Relaxed structures from a DFT study of these cases:
- solid Sn(C5H8NS2)(tBu)2Cl (C5H8NS2 has SMILES S=C([S-])N1CCCC1); molecular crystal, an ordered model of a disordered crystal
- gaseous Sn(C5H8NS2)(tBu)2Cl (C5H8NS2 has SMILES S=C([S-])N1CCCC1); an ordered model of a disordered crystal

They can include metastable forms, forms that only their symmetry keeps from distorting, and reference structures, such as a clean host or a free molecule. Many lattices were held, and may come from another functional.

The crystal (SnC13H26NS2Cl), relaxed in rev-vdW-DF2 with the lattice free:
{"group": "P2_1/c", "cell": {"a": 12.355, "b": 24.965, "c": 11.525, "beta": 97.15}, "sites": [["C", "4e", 0.0311, 0.1727, 0.4059], ["C", "4e", 0.0458, 0.0302, 0.8541], ["C", "4e", 0.0576, 0.1065, 0.7234], ["C", "4e", 0.0962, 0.6008, 0.6576], ["C", "4e", 0.1349, 0.132, 0.0927], ["C", "4e", 0.1354, 0.0205, 0.7763], ["C", "4e", 0.1474, 0.1942, 0.4171], ["C", "4e", 0.1499, 0.2481, 0.3544], ["C", "4e", 0.1562, 0.6938, 0.3902], ["C", "4e", 0.1671, 0.0773, 0.7428], ["C", "4e", 0.1762, 0.56, 0.0059], ["C", "4e", 0.1955, 0.1989, 0.5451], ["C", "4e", 0.2219, 0.601, 0.098], ["C", "4e", 0.2499, 0.0284, 0.4568], ["C", "4e", 0.2544, 0.1244, 0.1432], ["C", "4e", 0.2714, 0.7031, 0.4519], ["C", "4e", 0.2754, 0.7471, 0.029], ["C", "4e", 0.2942, 0.0679, 0.1219], ["C", "4e", 0.3275, 0.1659, 0.0948], ["C", "4e", 0.3457, 0.5953, 0.0996], ["C", "4e", 0.3536, 0.7073, 0.3638], ["C", "4e", 0.3603, 0.5349, 0.0903], ["C", "4e", 0.3936, 0.5634, 0.7771], ["C", "4e", 0.437, 0.6114, 0.7151], ["C", "4e", 0.4505, 0.6605, 0.7944], ["C", "4e", 0.4555, 0.0974, 0.8299], ["Cl", "4e", 0.3791, 0.5699, 0.4123], ["Cl", "4e", 0.4224, 0.1978, 0.3743], ["H", "4e", 0.0043, 0.6673, 0.186], ["H", "4e", 0.0159, 0.1003, 0.6339], ["H", "4e", 0.0161, 0.0017, 0.1511], ["H", "4e", 0.0211, 0.7018, 0.0541], ["H", "4e", 0.0262, 0.1341, 0.4509], ["H", "4e", 0.0622, 0.15, 0.7398], ["H", "4e", 0.0791, 0.0355, 0.9467], ["H", "4e", 0.0802, 0.1027, 0.1276], ["H", "4e", 0.0962, 0.6899, 0.453], ["H", "4e", 0.0968, 0.5427, 0.0201], ["H", "4e", 0.1008, 0.5016, 0.1973], ["H", "4e", 0.1022, 0.2224, 0.899], ["H", "4e", 0.1045, 0.1726, 0.1086], ["H", "4e", 0.111, 0.2455, 0.263], ["H", "4e", 0.1265, 0.1265, 0.9966], ["H", "4e", 0.132, 0.7287, 0.333], ["H", "4e", 0.146, 0.2275, 0.5897], ["H", "4e", 0.1514, 0.6577, 0.3347], ["H", "4e", 0.1681, 0.5771, 0.9166], ["H", "4e", 0.1918, 0.6416, 0.0758], ["H", "4e", 0.1945, 0.1602, 0.591], ["H", "4e", 0.1986, 0.5903, 0.1844], ["H", "4e", 0.2039, 0.5027, 0.3211], ["H", "4e", 0.2105, 0.0784, 0.6652], ["H", "4e", 0.2178, 0.7494, 0.0946], ["H", "4e", 0.22, 0.096, 0.8159], ["H", "4e", 0.2333, 0.2362, 0.855], ["H", "4e", 0.245, 0.037, 0.1589], ["H", "4e", 0.2515, 0.7121, 0.9722], ["H", "4e", 0.2802, 0.2134, 0.5549], ["H", "4e", 0.2888, 0.0605, 0.0264], ["H", "4e", 0.3086, 0.2072, 0.1186], ["H", "4e", 0.3129, 0.5714, 0.805], ["H", "4e", 0.3159, 0.1634, 0.9981], ["H", "4e", 0.3278, 0.74, 0.3017], ["H", "4e", 0.3578, 0.7389, 0.0741], ["H", "4e", 0.3584, 0.6704, 0.3128], ["H", "4e", 0.3634, 0.5153, 0.1768], ["H", "4e", 0.373, 0.6155, 0.0232], ["H", "4e", 0.3742, 0.6711, 0.829], ["H", "4e", 0.3806, 0.0626, 0.1574], ["H", "4e", 0.3873, 0.5274, 0.7216], ["H", "4e", 0.3928, 0.6116, 0.1787], ["H", "4e", 0.396, 0.0871, 0.7533], ["H", "4e", 0.4141, 0.1585, 0.1252], ["H", "4e", 0.4222, 0.1317, 0.8743], ["H", "4e", 0.4333, 0.5231, 0.0508], ["H", "4e", 0.4362, 0.7173, 0.4062], ["H", "4e", 0.451, 0.5544, 0.8564], ["H", "4e", 0.4626, 0.063, 0.8902], ["H", "4e", 0.4795, 0.6959, 0.7498], ["H", "4e", 0.488, 0.1519, 0.6295], ["N", "4e", 0.0053, 0.5807, 0.6916], ["N", "4e", 0.2606, 0.5177, 0.0147], ["S", "4e", 0.1331, 0.0452, 0.3687], ["S", "4e", 0.1547, 0.5662, 0.5503], ["S", "4e", 0.1554, 0.6583, 0.716], ["S", "4e", 0.3593, 0.0732, 0.4733], ["Sn", "4e", 0.2574, 0.1388, 0.3345], ["Sn", "4e", 0.3121, 0.6308, 0.5637]]}

A free molecule (13 C, 1 Cl, 26 H, 1 N, 2 S and 1 Sn atoms), relaxed in rev-vdW-DF2:
44
pbc="F F F"
H -0.299 1.636 3.289
H -1.632 0.948 2.319
H -1.789 2.572 3.032
H 0.725 4.272 0.782
H 1.069 3.594 2.392
H -0.427 4.522 2.126
H -1.214 3.307 -0.628
H -2.336 3.546 0.737
H -2.168 1.932 -0.002
H 1.241 -1.402 2.321
H 1.667 0.041 3.285
H 2.869 -1.243 3.024
H 2.297 -1.745 -0.006
H 3.917 -1.599 0.724
H 3.46 -0.546 -0.641
H 4.043 1.543 0.76
H 4.516 0.466 2.105
H 3.32 1.757 2.373
H -0.421 -1.735 -3.767
H -2.023 -0.956 -3.8
H -1.775 -3.673 -0.958
H -3.023 -2.452 -0.619
H -2.583 -3.127 -4.779
H -1.382 -3.963 -3.764
H -4.027 -2.707 -2.817
H -3.493 -4.384 -2.549
Cl 2.238 2.746 -1.006
S 0.173 0.237 -1.943
S -0.875 -1.062 0.529
C -0.805 -0.972 -1.171
N -1.495 -1.821 -1.941
C -1.08 1.872 2.548
C 0.268 3.796 1.661
C -1.613 2.839 0.286
C 2.044 -0.683 2.544
C 3.082 -1.025 0.276
C 3.668 1.007 1.643
C -1.459 -1.824 -3.415
C -2.384 -2.87 -1.41
C -2.127 -3.151 -3.78
C -3.145 -3.347 -2.648
C -0.509 2.532 1.295
C 2.575 0.001 1.286
Sn 0.911 1.122 0.309
